{"formula": "4H-silicon carbide", "sg": "No. 186", "case": "Ir at the Si position (Ir(Si)), 4H polytype, charge +1, on the Si site with 4 C at 1.88 to 1.89 Å, atom: Si with 4 C at 1.87 to 1.90 Å, 3.1 Å from the defect", "xc": "HSE06 ΔSCF on r2SCAN geometries", "remark": "such values missed their lab check; the frozen core may make Si's shifts 10 to 20% too large", "Si 2p core-level shift relative to the same site in the perfect crystal [eV]": 0.35, "Si 2p binding energy minus its site-averaged value in the defect-free lattice [eV]": 0.33}
{"formula": "Si4O5N2 film on the Si(001) substrate", "case": "Si atom (bonded to 2 O at 1.58 to 1.64 Å and 2 N at 1.74 to 1.77 Å; bonded to the added O; 2.0 Å into the amorphous Si4O5N2 from the interface) at a Si dangling bond (backed by two N and one O) with added O (charge -1; 2.7 Å into the amorphous Si4O5N2 from the interface) in a stack", "xc": "r2SCAN ΔSCF on HSE06 geometries", "remark": "atoms' shifts narrowly missed their lab check; one small model of the interface; the frozen core made Si's shifts 12% too large in test molecules; includes this model's interface dipole", "Si 2p BE shift (zero at the mean line inside defect-free Si) [eV]": 2.36}
{"formula": "Si2N2O (disilicon dinitride oxide)", "sg": "No. 36", "case": "N vacancy (V(N)), charge +3, atom: Si with 2 O at 1.59 to 1.93 Å, 2 N at 1.68 to 1.70 Å and 1 Si at 2.45 Å, 2.7 Å from the defect", "xc": "r2SCAN ΔSCF", "remark": "such values missed their lab check; metastable, as the same atoms form a lower defect; a lower, rearranged state exists; the frozen core may make Si's shifts 10 to 20% too large", "Si 2p BE shift vs. pristine crystal [eV]": 2.56, "initial-state contribution to the Si 2p core-level shift relative to the perfect crystal [eV]": 2.56, "ΔE_B(Si 2p) due to final-state effects (vs. the pristine host) [eV]": 0.00}
{"formula": "monoclinic HfO2(001) on amorphous SiO2", "case": "Si atom (bonded to 4 O at 1.58 to 1.70 Å; 1.8 Å from the defect's centre; 1.1 Å into the amorphous SiO2 from the interface) at an O vacancy (charge +2; 0.6 Å into the amorphous SiO2 from the interface) in a stack", "xc": "r2SCAN ΔSCF on HSE06 geometries", "remark": "atoms' shifts narrowly missed their lab check; one small model of the interface; atoms move off their sites; the frozen core made Si's shifts 12% too large in test molecules", "silicon 2p binding energy minus its average over the interior of the amorphous SiO2 lacking the defect [eV]": 0.81}
{"formula": "SiO2 film on the Si(001) substrate", "case": "Si atom (bonded to 3 O at 1.60 to 1.62 Å and 1 Sb at 2.63 Å; bonded to the added Sb; 0.1 Å into the Si from the interface) at a Si dangling bond (backed by three Si, a model of the Pb1 centre) with Sb in place of the Si (charge 0; 0.3 Å into the Si from the interface) in a stack", "xc": "HSE06 ΔSCF", "remark": "atoms' shifts narrowly missed their lab check; one small model of the interface; the frozen core made Si's shifts 12% too large in test molecules", "Si 2p BE shift (zero at the mean line inside defect-free Si) [eV]": 2.27}
{"formula": "CuAu-I ordered In0.5Ga0.5As", "sg": "No. 115", "case": "Si at the In position complexed with an In vacancy (Si(In)–V(In)), In and Ga in alternate (001) planes (the real alloy is mostly random), charge -2, atom: Si with 4 As at 2.39 to 2.43 Å, part of the defect", "xc": "r2SCAN ΔSCF", "remark": "such values missed their lab check; one k-point can split like atoms by about 0.3 eV; the frozen core may make Si's shifts 10 to 20% too large", "Si 2p core-level binding energy shift relative to substitutional Si on the Ga site in charge state +1 [eV]": -0.89, "initial-state contribution to the Si 2p core-level shift relative to substitutional Si on the Ga site in charge state +1 [eV]": -0.89, "Si 2p XPS shift due to final-state effects (referenced to silicon substituting for gallium in the +1 charge state) [eV]": 0.00}
{"formula": "Si2N2O on Si(001)", "case": "Si atom (bonded to 1 N at 1.76 Å and 3 Si at 2.35 to 2.47 Å; 1.3 Å from the defect's centre; 0.7 Å into the Si from the interface) at an O vacancy (charge 0; 0.5 Å into the amorphous Si2N2O from the interface) in a stack", "xc": "PBEsol ΔSCF on HSE06 geometries", "remark": "atoms' shifts narrowly missed their lab check; one small model of the interface; the frozen core made Si's shifts 12% too large in test molecules", "Si 2p BE shift (zero at the mean line inside defect-free Si) [eV]": 0.72, "initial-state part of ΔE_B(Si 2p) w.r.t. the mean E_B of interior sites in the Si with the defect absent [eV]": 0.44, "final-state contribution to the Si 2p core-level shift relative to the mean line inside defect-free Si [eV]": 0.28}
{"formula": "nitrided SiO2 film on the polar 4H-SiC surfaces", "case": "Si atom (bonded to 1 H at 1.46 Å, 2 O at 1.62 to 1.65 Å and 1 N at 1.72 Å; bonded to the added H; 1.8 Å into the amorphous SiO2 from the interface at the Si face (0001) of 4H-SiC) at an O vacancy with added H (charge 0; spin moment 1 μB; 1.6 Å into the amorphous SiO2 from the interface at the Si face (0001) of 4H-SiC) in a stack", "xc": "HSE06 ΔSCF", "remark": "atoms' shifts narrowly missed their lab check; one small model of the interface; the mean of any spin-split line; a lower structure may be missing; the frozen core made Si's shifts 12% too large in test molecules", "ΔE_B(Si 2p) relative to the same atom in the defect-free system [eV]": -0.59}